Simulation summary

| compound | system | theory | remark | Φ_coated − Φ_uncoated [eV] |
|---|---|---|---|---|
| bare Rh(111) substrate | ordered monolayer of the thiol C12H10S (R-SH → RS* + ½ H2, R = biphenyl-4-yl), molecular coverage 3.22 nm⁻², 1 per periodic cell | optB88-vdW on rev-vdW-DF2 geometries | this kind of calculation missed its lab check; such changes were mostly too negative; noisy by about 0.05 eV | -1.51 |
| bare Cu(100) substrate | ordered monolayer of the sulfonic acid C10H5F17O3S (R-SO3H → RSO3* + ½ H2, R = 1H,1H,2H,2H-perfluorodecyl), molecular coverage 2.63 nm⁻², 1 per periodic cell | r2SCAN+rVV10 on rev-vdW-DF2 geometries | this kind of calculation missed its lab check; such changes were mostly too negative | 0.05 |